Computed values

HSE06 predicts that Ga2AlAsSb2 [Imm2, #44] (in the Ga2AlPSb2 lattice) has a computed smallest direct gap of 1.577 eV.
HISS+SOC predicts that Ra2SrHf2O7 [I4/mmm] (on the lattice of Ba2SrHf2O7) has a computed band gap of 5.68 eV.
HSE06 predicts that VPtO4 [I41md, #109] (remark: not the ground state) has a computed band gap of 2.24 eV.
LDA predicts that ZrHf2SSe5 [P3m1] (remark: doubtful: it includes the strain energy of another functional's geometry) has an energy of formation of -1.38 eV/atom.